First-principles data

crystal	space group	case	theory	remark	specific surface energy [J m-2]
yttrium zinc rhodium germanide (YZnRhGe₂)	I-4m2	(100) face, 6.0 Å film	r2SCAN+rVV10	-	1.68
hafnium aluminum phosphide (Hf₄AlP)	P4/mcc	(101) face, 8.2 Å film	DFT-r2SCAN	-	2.06
CdZnTe2	Pmc21	(110) surface, 7.7 Å film	PBEsol+D3(BJ)	doubtful: it includes the strain energy of another functional's geometry	0.45
AgBaSbSe₃ (010) surface	P2₁/m	8.5 Å film	DFT-PBEsol	-	0.44
CaRhBi intermetallic	Pnma	(110) face, 7.9 Å film	DFT-PBEsol	-	1.09
La₂Rh₂Zn intermetallic	C2/c	(001) face, 11.5 Å film	HISS	doubtful: it includes the strain energy of another functional's geometry	1.24
Rh₄NiZn intermetallic	C2/m	(010) face, 15.7 Å film	DFT (LDA)	doubtful: it includes the strain energy of another functional's geometry	3.20
NbRuNiAl intermetallic	F-43m	(110) face, 8.6 Å film	SG4	-	2.20